Computed values

The reaction [C5H7O2]* + Ru(cymene)(chd) → [C5H7O2]Ru(cymene)* + chd (Ru(cymene)(chd) = (1,3-cyclohexadiene)(p-cymene)ruthenium) at a full inhibitor layer of acetylacetone (enol) (bound by Hacac → C5H7O2* + ½ H2; 3.4 per nm²) on pristine TiN(100) (cell footprint 1.78 nm², gas pressure set to 10 Pa) was studied in transition-state theory on optB88-vdW//r²SCAN+rVV10 (remark: not checked against measurements; from a constrained structure, not a true saddle; with estimated vibrations), where its log10 of the reaction probability at 250 °C equals -50.8.